Computed values

compound & space group & case & functional & remark & result \\
\hline
ordered Mg$_{0.25}$Zn$_{0.75}$Se & No. 8 & - & vdW-DF & - & hole mass (harmonic mean over directions) 0.374 m_e \\
Sb2O3 & P-421c & - & r²SCAN & - & hole mass (harmonic mean over directions) 2.005 m_e \\
silica & No. 182 & uniaxial strain ∥ [11$\bar{2}$0]: -2.4%, transverse dimensions constant & GGA-PBEsol & doubtful: the cells may differ in a second way, such as a distortion that only some of them made, so their differences needn't come from the stated change & hole mass (harmonic mean over directions) 2.008 m_e; energy relative to the unstrained cell 1.356 meV/atom; uniaxial stress, positive in tension -0.984 GPa \\
half-Heusler TiNiPb & F-43m & - & GGA-PBEsol & - & hole mass (harmonic mean over directions) 0.823 m_e; shear modulus (Hill average) 59.96 GPa; Young's modulus (Hill average) 155.3 GPa; elastic constant C11 216.4 GPa; elastic constant C12 81.16 GPa \\
RbSc2TlSe4 & P-6m2 & on the lattice of RbY2TlSe4 & WC & - & hole mass (harmonic mean over directions) 0.589 m_e \\
TlScS$_{2}$ & No. 166 & - & GGA-PBEsol & - & hole mass (harmonic mean over directions) 0.292 m_e; shear modulus (Hill average) 33.18 GPa; Young's modulus (Hill average) 83.47 GPa; elastic constant C11 101.9 GPa; elastic constant C12 29.34 GPa \\
Ga$_{2}$SeTe$_{2}$ & No. 44 & - & GGA-PBEsol & doubtful & hole mass (harmonic mean over directions) 0.282 m_e \\
SrO$_{6}$Br$_{2}$ & No. 15 & - & AM05 & - & hole mass (harmonic mean over directions) 2.291 m_e \\